DFT results

Within PBE, La₃Mn₂I (lanthanum manganese iodide) (No. 189) is found to have a largest local moment of 3.39 Bohr magnetons, a μ_0M of 0.32 T, a modulus of the electron spin polarization P(E_F) of 31 % and a lowest energy among non-FM spin configurations, referenced to FM of 32 meV per magnetic atom.
Within HSE06, TlUO₃ (thallium uranium oxide) (No. 221) is found to have a largest local moment of 0.90 Bohr magnetons, a μ_0M of 0.00 T and a lowest energy among non-FM spin configurations, referenced to FM of -7 meV per magnetic atom.
Within r2SCAN+U, K₂BaMnRu₂O₉ (No. 166) is found to have a largest local moment of 2.55 Bohr magnetons, a μ_0M of 0.00 T and a lowest energy among non-FM spin configurations, referenced to FM of -254 meV per magnetic atom.
Ba₄Fe₃PtO₁₂ (barium iron platinum oxide) (No. 204) was studied in PBE, where its largest local moment equals 2.83 Bohr magnetons, its μ_0M equals 0.55 T, its modulus of the electron spin polarization P(E_F) equals 84 % and its lowest energy among non-FM spin configurations, referenced to FM equals 50 meV per magnetic atom.
Li₁₀Fe₉O₁₉ (lithium iron oxide) (No. 12) was studied in r2SCAN+U, where its largest local moment equals 3.95 Bohr magnetons, its μ_0M equals 0.00 T and its lowest energy among non-FM spin configurations, referenced to FM equals -137 meV per magnetic atom.
La₂Co₁₅Al₂ intermetallic (No. 166) was studied in r2SCAN, where its largest local moment equals 1.83 Bohr magnetons, its μ_0M equals 1.06 T, its modulus of the electron spin polarization P(E_F) equals 47 % and its lowest energy among non-FM spin configurations, referenced to FM equals 162 meV per magnetic atom.
MnSbF₈ (No. 12) was studied in r2SCAN+U+rVV10, where its largest local moment equals 3.17 Bohr magnetons, its μ_0M equals 0.00 T and its lowest energy among non-FM spin configurations, referenced to FM equals -1 meV per magnetic atom.
Within r2SCAN+U, Ca₄FeO₅ (calcium iron oxide) (No. 12) is found to have a largest local moment of 3.52 Bohr magnetons and a μ_0M of 0.00 T.
Al₂TiVO₆ (aluminum titanium vanadium oxide) (No. 148) was studied in r2SCAN, where its largest local moment equals 1.77 Bohr magnetons, its μ_0M equals 0.00 T and its lowest energy among non-FM spin configurations, referenced to FM equals -334 meV per magnetic atom.
BaFeBO4 (P63) was studied in r2SCAN+U, where its largest local moment equals 3.74 Bohr magnetons, its μ_0M equals 0.00 T and its lowest energy among non-FM spin configurations, referenced to FM equals -13 meV per magnetic atom.
Ba₂CuPdO₄ (barium copper palladium oxide) (No. 47) was studied in r2SCAN, where its largest local moment equals 0.42 Bohr magnetons, its μ_0M equals 0.00 T, its modulus of the electron spin polarization P(E_F) equals 0.0 % and its lowest energy among non-FM spin configurations, referenced to FM equals -17 meV per magnetic atom.
NaV₂F₆ (sodium vanadium fluoride) (No. 31) was studied in r2SCAN, where its largest local moment equals 1.90 Bohr magnetons, its μ_0M equals 0.51 T, its modulus of the electron spin polarization P(E_F) equals 100 % and its lowest energy among non-FM spin configurations, referenced to FM equals 4 meV per magnetic atom.
Within r2SCAN+rVV10, NiPt(CN)6 (Fm-3m) is found to have a largest local moment of 1.68 Bohr magnetons, a μ_0M of 0.00 T and a lowest energy among non-FM spin configurations, referenced to FM of -2 meV per magnetic atom.
LiReO₃ (lithium rhenium oxide) (No. 161) was studied in r2SCAN, where its largest local moment equals 0.64 Bohr magnetons, its μ_0M equals 0.00 T, its modulus of the electron spin polarization P(E_F) equals 0.0 % and its lowest energy among non-FM spin configurations, referenced to FM equals -39 meV per magnetic atom.
Co₂FeTaO₆ (cobalt iron tantalum oxide) (No. 146) was studied in r2SCAN+U, where its largest local moment equals 3.94 Bohr magnetons, its μ_0M equals 0.00 T and its lowest energy among non-FM spin configurations, referenced to FM equals -35 meV per magnetic atom.
VCrNiGa intermetallic (No. 216) was studied in r2SCAN, where its largest local moment equals 2.11 Bohr magnetons, its μ_0M equals 0.00 T and its modulus of the electron spin polarization P(E_F) equals 87 %.